{"compound": "Cl5Fr2OPa", "space_group": "I4mm", "method": "r2SCAN+rVV10", "minimum protactinium–oxygen bond distance d_min [angstrom]": 1.84, "minimum protactinium–chlorine bond distance d_min [angstrom]": 2.64, "minimum francium–chlorine bond distance d_min [angstrom]": 3.71}
{"compound": "Ag2F6NaY", "space_group": "C2/m", "method": "DFT-r2SCAN", "minimum yttrium–fluorine bond distance d_min [angstrom]": 2.17, "minimum sodium–fluorine bond distance d_min [angstrom]": 2.24, "minimum silver–fluorine bond distance d_min [angstrom]": 2.28}
{"compound": "InRhSc", "space_group": "P-62m", "method": "DFT-r2SCAN", "minimum rhodium–indium bond distance d_min [angstrom]": 2.70, "minimum scandium–rhodium bond distance d_min [angstrom]": 2.88}
{"compound": "Ag3AuF8", "space_group": "C222", "method": "DFT-r2SCAN", "minimum gold–fluorine bond distance d_min [angstrom]": 1.93, "minimum silver–fluorine bond distance d_min [angstrom]": 2.11}
{"compound": "Ba2In2Zn15", "space_group": "R-3m", "method": "DFT-r2SCAN", "d_NN(Zn–Zn) [angstrom]": 2.67, "d_NN(In–In) [angstrom]": 2.82, "minimum barium–indium bond distance d_min [angstrom]": 3.26}
{"compound": "CrLi4NbO12Te2", "space_group": "P1", "method": "DFT-r2SCAN", "minimum tellurium–oxygen bond distance d_min [angstrom]": 1.89, "minimum lithium–oxygen bond distance d_min [angstrom]": 1.90, "minimum niobium–oxygen bond distance d_min [angstrom]": 1.93, "minimum chromium–oxygen bond distance d_min [angstrom]": 1.96}
{"compound": "I8In3Na3Pb", "space_group": "R-3m", "method": "r2SCAN+rVV10", "minimum sodium–iodine bond distance d_min [angstrom]": 3.20, "minimum lead–iodine bond distance d_min [angstrom]": 3.25, "minimum indium–iodine bond distance d_min [angstrom]": 3.45}
{"compound": "Ca3SbP", "space_group": "Cm", "method": "r2SCAN+rVV10", "minimum calcium–phosphorus bond distance d_min [angstrom]": 2.75, "minimum calcium–antimony bond distance d_min [angstrom]": 3.04}
{"compound": "K2MgZnP2", "space_group": "Ibam", "method": "DFT-r2SCAN", "minimum zinc–phosphorus bond distance d_min [angstrom]": 2.53, "minimum magnesium–phosphorus bond distance d_min [angstrom]": 2.60, "minimum potassium–phosphorus bond distance d_min [angstrom]": 3.21}
{"compound": "Ca8IrSn2", "space_group": "C2/m", "method": "DFT-r2SCAN", "minimum calcium–iridium bond distance d_min [angstrom]": 2.89, "minimum calcium–tin bond distance d_min [angstrom]": 3.22}
{"compound": "CrSi6Ta2", "space_group": "C222", "method": "DFT-r2SCAN", "d_NN(Si–Si) [angstrom]": 2.49, "minimum chromium–silicon bond distance d_min [angstrom]": 2.51, "minimum tantalum–silicon bond distance d_min [angstrom]": 2.57}
{"compound": "Ni4Pd3Pt", "space_group": "I4/mmm", "method": "DFT-r2SCAN", "minimum nickel–palladium bond distance d_min [angstrom]": 2.61, "minimum nickel–platinum bond distance d_min [angstrom]": 2.61}
{"compound": "TiV3Al2C2", "space_group": "P3m1", "method": "DFT-r2SCAN", "minimum vanadium–carbon bond distance d_min [angstrom]": 2.01, "minimum titanium–carbon bond distance d_min [angstrom]": 2.08, "minimum vanadium–aluminum bond distance d_min [angstrom]": 2.73}
{"compound": "Cl9SSb", "space_group": "C2/m", "method": "r2SCAN+rVV10", "minimum sulfur–chlorine bond distance d_min [angstrom]": 2.00, "minimum antimony–chlorine bond distance d_min [angstrom]": 2.35}
{"compound": "Ni3S4Ti", "space_group": "P-43m", "method": "DFT-r2SCAN", "minimum titanium–sulfur bond distance d_min [angstrom]": 2.26, "minimum nickel–sulfur bond distance d_min [angstrom]": 2.29}
{"compound": "Fe8MnTa3", "space_group": "R3m", "method": "DFT-r2SCAN", "d_NN(Fe–Fe) [angstrom]": 2.40, "minimum tantalum–iron bond distance d_min [angstrom]": 2.77, "minimum manganese–iron bond distance d_min [angstrom]": 2.82}
{"compound": "Mn3Nb2Pt", "space_group": "P63/mmc", "method": "DFT-r2SCAN", "d_NN(Mn–Mn) [angstrom]": 2.43, "minimum manganese–platinum bond distance d_min [angstrom]": 2.56, "minimum niobium–manganese bond distance d_min [angstrom]": 2.95}
{"compound": "GaRuY2", "space_group": "P4/mmm", "method": "DFT-r2SCAN", "minimum yttrium–gallium bond distance d_min [angstrom]": 3.01, "minimum yttrium–ruthenium bond distance d_min [angstrom]": 3.01}
{"compound": "Ni2TiZn", "space_group": "Fm-3m", "method": "DFT-r2SCAN", "minimum nickel–zinc bond distance d_min [angstrom]": 2.52, "minimum titanium–nickel bond distance d_min [angstrom]": 2.52}
{"compound": "ScSe", "space_group": "Cmcm", "method": "r2SCAN+rVV10", "minimum scandium–selenium bond distance d_min [angstrom]": 2.69}
{"compound": "As2Hf", "space_group": "P4/nmm", "method": "DFT-r2SCAN", "d_NN(As–As) [angstrom]": 2.65, "minimum hafnium–arsenic bond distance d_min [angstrom]": 2.80}
{"compound": "As4Hf3Ni2Rh2", "space_group": "Pm", "method": "DFT-r2SCAN", "minimum nickel–arsenic bond distance d_min [angstrom]": 2.32, "minimum rhodium–arsenic bond distance d_min [angstrom]": 2.45, "minimum hafnium–arsenic bond distance d_min [angstrom]": 2.60}
{"compound": "Sc4Ir5In", "space_group": "P4/mmm", "method": "DFT-r2SCAN", "minimum scandium–iridium bond distance d_min [angstrom]": 2.75, "minimum iridium–indium bond distance d_min [angstrom]": 2.81}
{"compound": "Ag3GaMg6", "space_group": "P21/m", "method": "DFT-r2SCAN", "minimum magnesium–silver bond distance d_min [angstrom]": 2.78, "minimum magnesium–gallium bond distance d_min [angstrom]": 2.81, "d_NN(Mg–Mg) [angstrom]": 2.93}
{"compound": "AuBi", "space_group": "P63/mmc", "method": "r2SCAN+rVV10", "d_NN(Au–Au) [angstrom]": 2.78, "minimum gold–bismuth bond distance d_min [angstrom]": 2.99}
{"compound": "Pt12ZnIn3", "space_group": "P4/mmm", "method": "DFT-r2SCAN", "d_NN(Pt–Pt) [angstrom]": 2.74, "minimum platinum–zinc bond distance d_min [angstrom]": 2.74, "minimum platinum–indium bond distance d_min [angstrom]": 2.82}
{"compound": "AgAl3Ga4Sr2", "space_group": "P-4m2", "method": "DFT-r2SCAN", "minimum gallium–aluminum bond distance d_min [angstrom]": 2.56, "minimum silver–gallium bond distance d_min [angstrom]": 2.66, "minimum strontium–aluminum bond distance d_min [angstrom]": 3.37}
{"compound": "Ir2PtSc4Zn", "space_group": "R-3m", "method": "DFT-r2SCAN", "minimum scandium–iridium bond distance d_min [angstrom]": 2.80, "minimum scandium–platinum bond distance d_min [angstrom]": 2.81, "minimum scandium–zinc bond distance d_min [angstrom]": 2.82}
{"compound": "AuBaNaS4Sn", "space_group": "I-4", "method": "r2SCAN+rVV10", "minimum tin–sulfur bond distance d_min [angstrom]": 2.40, "minimum gold–sulfur bond distance d_min [angstrom]": 2.54, "minimum sodium–sulfur bond distance d_min [angstrom]": 2.73, "minimum barium–sulfur bond distance d_min [angstrom]": 3.31}
{"compound": "C3Ge3Nb2Zr4", "space_group": "C2/c", "method": "DFT-r2SCAN", "minimum niobium–carbon bond distance d_min [angstrom]": 2.19, "minimum zirconium–carbon bond distance d_min [angstrom]": 2.30, "minimum niobium–germanium bond distance d_min [angstrom]": 2.78}
{"compound": "CoCu4Li3O8", "space_group": "C2/m", "method": "r2SCAN+U", "minimum copper–oxygen bond distance d_min [angstrom]": 1.89, "minimum cobalt–oxygen bond distance d_min [angstrom]": 1.92, "minimum lithium–oxygen bond distance d_min [angstrom]": 2.03}
{"compound": "InLaRh4", "space_group": "F-43m", "method": "DFT-r2SCAN", "d_NN(Rh–Rh) [angstrom]": 2.64, "minimum rhodium–indium bond distance d_min [angstrom]": 3.12, "minimum lanthanum–rhodium bond distance d_min [angstrom]": 3.13}